{"formula": "an extra Mn atom in amorphous HfSiO4", "case": "charge +3, mean over cells' lowest sites", "xc": "r²SCAN", "remark": "this method missed its lab check; a learned potential made the glass", "nearest-neighbor distance of Mn [Å]": 1.84}